Calculated properties

compound & space group & case & measured & functional & remark & mean electron effective mass [m_e] \\
\hline
TiO2 & P3221, No. 154 & [1-100] axis strained uniaxially by +1.6% & unstrained TiO2 (anatase, I41/amd): electron mass = 1 m_e (single crystal) & r2SCAN & - & 1.21 \\
ordered MoSe0.25Te1.75 & P3m1, No. 156 & [1-100] axis strained uniaxially by +1% & - & PBEsol & - & 0.79 \\
Bi2InSbSe6 & - & 2D sheet & - & r2SCAN & - & 0.20 \\
Pb2O3 & Cmcm, No. 63 & uniaxial ε_[100] = +2%, ε⊥ = 0 & - & PBEsol & - & 0.49 \\
Zn2HfSnO6 & R3, No. 146 & (11-20)-plane biaxial strain: +0.8% & - & PBE & - & 0.28 \\
ordered Sn0.75Si0.25C & P-43m, No. 215 & under biaxial strain of +1.6% in the (001) plane, other dimensions fixed & - & PBE+D3 & - & 0.52 \\
Ba2TiPbO6 & Amm2, No. 38 & - & - & PW91 & - & 0.56 \\
HfMoO5 & Pm, No. 6 & (001)-plane biaxial strain: -1.5% & - & PW91 & doubtful & 0.64 \\
scheelite-type NaO4I & I41/a & -1.5% biaxial strain in the (001) plane & - & optB88-vdW & - & 0.50 \\
NaBiSSe & I41md & -1% biaxial strain in the (110) plane & - & PBE & doubtful: the k-points may have missed a band edge, or a crossing of bands & 0.13 \\
ordered Mg0.6Zn0.4S & I4/mmm, No. 139 & at 20 GPa & - & r2SCAN+rVV10 & - & 0.34 \\
CaPbTe2 & P4/mmm, No. 123 & under biaxial strain of +2.4% in the (001) plane, other dimensions fixed & - & TPSS & - & 0.15 \\
Ba2AlTaO6 & P4/mmm, No. 123 & - & - & PBEsol & doubtful & 0.41 \\
Ag3VO4 & P-1, No. 2 & (001)-plane biaxial strain: +2% & - & r2SCAN & - & 1.54 \\
WCr3O12 & Pm, No. 6 & - & - & r2SCAN+rVV10 & - & 1.99 \\
otavite (CdCO3) & R-3c, No. 167 & (0001)-plane biaxial strain: +3% & - & PBEsol & - & 0.53 \\
Pb2ZrSnO6 & P4/mmm, No. 123 & - & - & PBE & - & 0.28 \\
Pb2TiSnO6 & Amm2 & +2.25% shear strain between [001] and [010] & - & PBE & - & 0.42 \\
YTaO4 & P-4m2, No. 115 & - & - & PBE & doubtful & 0.70 \\
B6As & R-3m, No. 166 & - & - & PBE & - & 0.25 \\
Ge2SnTiO6 & P4/mmm, No. 123 & - & - & revTPSS & - & 0.27 \\
cubic perovskite SrTiO3 & - & [110] axis strained uniaxially by -2% & SrTiO3 (Pm-3m): electron mass = 1.3 m_e (density-of-states, degenerate n-type, Schottky barrier tunnelling) & PW91 & - & 0.56 \\
PAsO4 & Cmcm & - & - & PBE & - & 0.58 \\
NaAuC2N2 & R-3, No. 148 & (0001)-plane biaxial strain: -0.5% & - & PBEsol & - & 0.19 \\
La2FeAlO6 & R-3, No. 148 & [1-100] axis strained uniaxially by +2.4% & - & PBEsol & doubtful & 2.08 \\
ZnTiO3 & C2/m & - & - & PBEsol & doubtful & 2.65 \\
BaCaSn2O6 & P4/mmm, No. 123 & - & - & PBEsol & - & 0.17 \\
SrCaTi2O6 & I-42m, No. 121 & under biaxial strain of -3.6% in the (001) plane, other dimensions fixed & - & r2SCAN+D3(BJ)-ATM & doubtful & 0.91 \\
Mg2ZnHgSTe3 & Pmm2, No. 25 & (001)-plane biaxial strain: -1% & - & PBEsol & - & 0.11 \\
CdZnW2O8 & P2, No. 3 & applied [001]–[010] shear of +1.5% & - & PBEsol & - & 1.89 \\
ScGa2AlO6 & R3, No. 146 & [0001] axis strained uniaxially by -1.2% & - & PBEsol & - & 0.38 \\
GeZr2O6 & C2 & - & - & PBE & - & 0.70 \\